DFT results

At the HISS level, a regular Si-N bond near the interface of Si2N2O on Si(001) (2.2 Å into the amorphous Si2N2O from interface 1, total charge 0, reaction: Si-N + HF → Si-F + H-N) (remark: one path at one site in one model; the bonds that change differ from those named; may include a change elsewhere in the stack; more than one step, with one saddle converged; not checked against measurements) shows an energy of the transition state relative to the neutral site alone and HF in the gas of 1.55 eV.